{"formula": "α-cristobalite SiO2(101) terminated by 4.9 non-geminal single silanol groups per nm²", "case": "reaction O-H* + Si(OEt)4 → O-Si(OEt)3* + EtOH (first ligand exchange), lateral cell area of 1.63 nm²", "xc": "r²SCAN+rVV10", "H-O distance at the transition state (a bond that the reaction forms) [Å]": 1.12, "Si-O distance at the transition state (a bond that the reaction forms) [Å]": 2.06, "O-H distance at the transition state (a bond that the reaction breaks) [Å]": 1.30, "Si-O distance at the transition state (a bond that the reaction breaks) [Å]": 1.79, "lower bound on the transition state's imaginary frequency [cm-1]": 693}